First-principles data

TaNb2W3 (P4/mmm), (110) surface, 9.1 Å film | HSE03 | computed band gap: 0.00 eV
PtAl4Ge (P4/mmm), (101) surface, 10.3 Å film | MS1 (remark: doubtful) | work function Φ: 3.91 eV
orthorhombic ordered Sc₄Pt₃Sn₀.₅Ge₀.₅ (Fmm2) | LDA | computed band gap: 0.00 eV
rhombohedral Al4 Ga3 P7 (R3), neutral gallium vacancy, supercell of 28 atoms | HSE06 | computed largest Eg near the Fermi energy: 1.183 eV | computed energy gap between occupied and unoccupied states: 0.757 eV | total spin moment ms of the cell: 3 μB | max. atomic spin moment ms: 0.401 μB
CsCl-type CsH (Pm-3m) | PBEsol | E_f: -0.19 eV/atom [experiment: CsH (NaCl type, Fm-3m): formation enthalpy = -11.92 kcal/mol, or -0.2585 eV/atom]
trigonal Ag1 Au2 Sr1 Zn2 (P3̄m1), neutral gold interstitial, supercell of 36 atoms | HISS | electronic density of states near the Fermi level (within about 0.4 eV): 0.324 states/eV per atom
monoclinic Cu1 Nb5 (P2/m) | MACE-MPA-0 (machine-learned potential) | average volume per atom: 17.2 A^3/atom
tetragonal ordered In₀.₆Al₀.₄Sb (I4̄m2), (100) facet, t_film = 9.0 Å | HSE06 | mean nearest-neighbour distance: 2.740 Å | slab thickness between the outermost nuclei: 7.660 Å | minimum atomic pair distance r_min: 2.641 Å
cubic Cu1 Mg1 Pd1 Zr1 (F4̄3m), neutral palladium-on-magnesium antisite defect, supercell of 32 atoms | MS1 | electronic density of states near the Fermi level (within about 0.4 eV): 0.653 states/eV per atom
tetragonal Cl5 Cs2 Ni1 (I4mm) | PET-OMat-S (machine-learned potential) | Hill-averaged shear modulus GH: 4.73 GPa | E_VRH: 12.18 GPa | elastic tensor component C11: 14.38 GPa | elastic tensor component C12: 5.88 GPa | elastic tensor component C13: 7.64 GPa | elastic tensor component C33: 15.33 GPa
Pb8SSe6Te (Cmmm), neutral Pb vacancy (next to 1 S and 5 Se), 32-atom cell | HSE06 | computed largest Eg near the Fermi energy: 0.966 eV | computed energy gap between occupied and unoccupied states: 0.000 eV
1T-titanium disulfide | r2SCAN+D3(BJ)-ATM+SOC | computed energy gap between occupied and unoccupied states: 0.104 eV